First-principles data

Compound & Symmetry & System & Theory & Result \\
\hline
Sc2InAlN4 & P2/m & +2.4% uniaxial strain along [100] & PET-OMAD-S (machine-learned potential) & strain energy per atom 5.419 meV/atom; axial stress under uniaxial loading (tensile positive) 6.524 GPa \\
tungstenite (WS$_2$) & P6$_3$/mmc & -2% (0001) biaxial strain & rev-vdW-DF2 & strain energy per atom 14.07 meV/atom; half-trace of the in-plane stress tensor (compression negative) -6.319 GPa \\
YSc$_2$InN$_4$ & P4mm & +2.25% (001) biaxial strain & r²SCAN & strain energy per atom 12.77 meV/atom; half-trace of the in-plane stress tensor (compression negative) 7.133 GPa \\
LuSb2O4Cl & P4/mmm, No. 123 & +2.4% biaxial strain in the (100) plane & r²SCAN & strain energy per atom 6.772 meV/atom; half-trace of the in-plane stress tensor (compression negative) 2.861 GPa \\
ZrSSe & P3m1 & biaxially strained by +3% in the (0001) plane, cell otherwise fixed & vdW-DF & strain energy per atom 18.82 meV/atom; half-trace of the in-plane stress tensor (compression negative) 3.481 GPa \\
wurtzite AlN & P6$_3$mc & -1.5% (11-20) biaxial strain & PET-OMAD-S (machine-learned potential) & strain energy per atom 5.863 meV/atom; half-trace of the in-plane stress tensor (compression negative) -5.844 GPa \\
dhcp Pd & P63/mmc & +1.6% uniaxial strain along [11-20], other dimensions held & MACE-MPA-0 (machine-learned potential) & strain energy per atom 2.379 meV/atom; axial stress under uniaxial loading (tensile positive) 2.952 GPa \\
ordered In$_{0.75}$Al$_{0.25}$P & I-42m & -0.8% (100) biaxial strain & r²SCAN & strain energy per atom 1.020 meV/atom; half-trace of the in-plane stress tensor (compression negative) -0.849 GPa \\